{"compound": "Sn5Te6", "space_group": "C2/m", "method": "r2SCAN+rVV10", "average QTAIM charge of Sn [e]": 0.71, "average QTAIM charge of Te [e]": -0.59}
{"compound": "gamma′-divanadium pentoxide", "space_group": "Pnma", "method": "r2SCAN", "average QTAIM charge of V [e]": 2.33, "average QTAIM charge of O [e]": -0.93}
{"compound": "Nb2V2W3", "space_group": "C2/m", "method": "r2SCAN", "average QTAIM charge of Nb [e]": 0.51, "average QTAIM charge of V [e]": 0.56, "average QTAIM charge of W [e]": -0.71}
{"compound": "Ca2Au3P", "space_group": "Pmm2", "method": "r2SCAN", "average QTAIM charge of Ca [e]": 1.49, "average QTAIM charge of Au [e]": -0.77, "average QTAIM charge of P [e]": -0.67}